GGA-PBEsol gives AlAs4GaIn4Sb2 in C2 a ΔH_mix relative to In2AlAs2Sb (Imm2) and In2GaAs2Sb (Imm2) of 0.577 meV per atom.